compound; symmetry; system; functional; remark; result
ReMo2WS8; P3m1; -; revTPSS; doubtful: it includes the strain energy of another functional's geometry; formation enthalpy -0.70 eV atom⁻¹
Ga2AlP2As; P3m1; -; SCAN; -; formation enthalpy -0.50 eV atom⁻¹
PbSiP2; R3m; at a pressure of 4 GPa; PET-OMAD-S+D3(BJ) (machine-learned potential); -; volume per atom 22.0 A^3/atom
Mo2NbCrC2; P3m1; -; PET-OMat-S (machine-learned potential); -; formation enthalpy -0.19 eV atom⁻¹
SnSi11; P3m1; cell parameters taken from GeSi11; DFT-r2SCAN; -; "average nearest-neighbor distance 2.345 Å; average Sn-site bond length (4 nearest neighbors) 2.486 Å"
cubic ZrSrO3; Pm-3m; -; DFT (LDA); -; computed lowest direct bandgap 3.506 eV
AlGaN2; P3m1; -; DFT-PBEsol; -; volume per atom 10.9 A^3/atom
MgP2SnS6; -; sheet, +0.8% biaxial strain in its plane; DFT-r2SCAN; -; "average nearest-neighbor distance 2.186 Å; thickness between the outermost atoms 3.335 Å; shortest S nearest-neighbour distance 2.032 Å; maximum first-shell S–neighbour separation r_max 2.032 Å"